DFT results

Formula & Symmetry & Case & Theory & Remark & Result \\
\hline
isolated Ni adatom on Ir(110) & - & - & GGA-PBEsol & - & d$_{TS}$(ad–Ir), shortest, lowest-barrier hop 2.34 Å; elevation above the unadsorbed surface's outermost atom at the activated state of the easiest hop 1.14 Å; atoms-in-molecules (AIM) charge at the saddle point of the minimum-barrier hop 0.23 e; magnitude of the adatom's Hirshfeld spin moment at the transition state of the lowest-barrier hop 0.00 Bohr magnetons \\
indium gallium zinc oxide & R3m & $\mathrm{Co_{Zn}}$ defect, ordered configuration, +1 charge state, 4 unpaired spins & r²SCAN & - & smallest eigenvalue of the on-site force-constant matrix of Co 12.9 eV/Å²; middle eigenvalue of the on-site force-constant matrix of Co 12.9 eV/Å²; maximum principal value of the onsite force-constant tensor Φ$_{ii}$ of the cobalt atom 21.1 eV/Å² \\
Al,H-codoped t-HfO$_{2}$ (P42/nmc) with 6.25% Al on the cation sublattice and 3.12% H on the anion sublattice & - & fully relaxed Hf$_{30}$Al$_{2}$O$_{62}$H$_{2}$ supercell, one special quasi-random structure & r2SCAN+rVV10 & the tetragonal cell is distorted, and is tetragonal only on average; the cell is held, and may deform if free & effective polar-mode frequency 141 cm-1 \\
electron-induced charge-separating dissociation of the isolated YCl$_{3}$(THF) complex into YCl$_{3}$⁻ and THF⁺, with the electron scattered & - & thf: tetrahydrofuran & ωB97M-V//ωB97X-D3(BJ) & not checked against measurements & thermodynamic threshold energy at 0 K 9.37 eV \\
amorphous indium zinc oxide with an atomic In:Zn ratio of 5:1 & - & O atom (neighbours In at 2.03 Å (which has 5 O), In at 2.07 Å (5 O), In at 2.13 Å (5 O); 3.86 Å from the defect) at an O vacancy with one H 2.3 Å away (charge -1; as H on metal; the missing O was bonded to 1 In and 2 Zn; the metals nearest to the vacant site are Zn at 1.5 Å, Zn at 1.6 Å, In at 1.8 Å, In at 3.0 Å and In at 3.7 Å) & r2SCAN ΔSCF & not checked against measurements; a learned potential made the glass; it may ionize in a larger cell; metals trap two of the electrons, and in HSE06 such forms are almost never as stable as charge +1; without the cell's charged background, about 0.2 eV higher per unit of positive charge & O 1s core-level binding energy shift relative to the O average in the defect-free film -0.05 eV \\
a-InGaZnO (In:Ga:Zn = 1:3:6) & - & O atom (bonded to 1 In, 1 Ga and 2 Zn; to 1 In, 1 Ga and 1 Zn without the defect; 2.59 Å from the defect) at an O vacancy with one H 4.0 Å away (charge -1; as H on metal; the missing O was bonded to 2 Ga and 2 Zn; the metals nearest to the vacant site are Ga at 1.3 Å, Zn at 1.8 Å, Zn at 2.0 Å, Zn at 3.1 Å and Ga at 3.6 Å) & r²SCAN & such values missed their lab check; a learned potential made the glass; metals trap two of the electrons, and in HSE06 such forms are almost never as stable as charge +1; includes a lasting rearrangement of the glass & ¹⁷O QCC (C_Q) -2.62 MHz; quadrupole asymmetry parameter η 0.63 \\
amorphous indium gallium oxide with an atomic In:Ga ratio of 3:1 & - & In atom (bonded to 5 O at 2.05 to 2.21 Å), sample 5, generated by quenching, no defect introduced & r2SCAN with semicore states & such values missed their lab check, which had only other elements; a learned potential made the glass & C_Q (e²qQ/h) of ¹¹⁵In 122 MHz \\
pristine W(110) & - & surface W atom (bonded to H and 10 W; level with the adsorbate-free surface's top heavy atom; one of 2 alike) beside the adsorbed product of the step NMe2* → MeN=CH2* + H* (earlier: NMe2 is adsorbed alone), coverage = 0.88/nm2 & r2SCAN ΔSCF on r2SCAN+rVV10 geometries & its lab check passed, but had no case like this; the product may have lower forms & BE(W 4f7/2) relative to the Fermi edge with single-line experimental calibration 31.20 eV; tungsten 4f7/2 core-electron binding energy shift (ΔCEBE) from the same level in the substrate -0.19 eV; initial-state part of BE(W 4f7/2) − BE(substrate W 4f7/2) -0.07 eV; relaxation contribution to the W 4f7/2 chemical shift with respect to the substrate peak -0.12 eV \\
wurtzite GaN & P63mc & Si on Ga's site next to interstitial N, charge +1, spin 1/2, about Cs symmetry, nucleus: Ga with 4 N at 1.90 to 1.92 Å, 1.9 Å from the atom with the most spin, mean of 2 alike & PBEsol on HSE06 geometries & - & C$_{Q}$(⁶⁹Ga) 18.4 MHz; Voronoi spin population of the atom -0.002 electrons \\
bare a-Al$_{2}$O$_{3}$ surface & - & surface Al atom (bonded to 3 O, and to Cl of the adsorbate; 0.2 Å below the adsorbate-free surface's top heavy atom) beside intact adsorbed SiMe3Cl, coverage = 0.90/nm2 & PBEsol ΔSCF on r2SCAN+rVV10 geometries & its lab check passed, but had no case like this; one small patch, and a learned potential made the glass; its calibration, in a metal, may not carry over; at best metastable, as a reacted form is lower & BE(Al 2p3/2) relative to E$_{vac}$ of the surface prior to adsorption (single-line experimental calibration) 79.42 eV \\
interstitial H in amorphous In-Sn-Zn oxide (In:Sn:Zn = 1:1:1) & - & 150-atom sample no. 6 & r2SCAN + transition-state theory & a learned potential made the glass; the activation energy is too high, to judge by measurements on In-Ga-Zn oxides & log₁₀(D / cm² s⁻¹) in charge state +1 at 100 °C -18.3; log₁₀(D / cm² s⁻¹) in charge state +1 at 200 °C -14.8; log₁₀(D / cm² s⁻¹) in charge state +1 at 300 °C -12.4; log₁₀(D / cm² s⁻¹) in charge state +1 at 400 °C -10.8 \\
reaction [Ag(C$_{2}$H$_{8}$N$_{2}$)(H$_{2}$O)$_{2}$]⁺ + C$_{2}$H$_{8}$N$_{2}$ ⇌ [Ag(C$_{2}$H$_{8}$N$_{2}$)$_{2}$]⁺ + 2 H$_{2}$O in water & - & ligand, in any protonation state: ethylenediamine & ωB97M-V/C-PCM//B3LYP-D4 with no outer waters & the same calculation in ωB97M-V/SMD missed its lab check & log10 K$_{assoc}$ at T = 25 °C 8.7 \\